r2SCAN+rVV10 run on tetragonal (P42/nmc) HfO2 with Y on 6.25% of the cation sites and Mo on 3.12% of the cation sites, stress-free, one quasi-random Hf29Y2MoO64 cell finished: average Bader charge of Y = 2.26 e, average Bader charge of Hf = 2.74 e, average Bader charge of Mo = 2.82 e, average Bader charge of O = -1.36 e